First-principles data

Task: estimate the PBEsol result for B2 RuGa (-1.5% isotropic strain within the (001) plane).
Answer: electronic DOS in a window of about ±0.2 eV centered on the Fermi energy 0.848 states/eV per atom, Fermi-surface average of v_F 5.014 10⁵ m/s, energy difference ΔE with respect to the unstrained lattice 6.402 meV/atom and ⟨σ_∥⟩ (tension positive) -4.957 GPa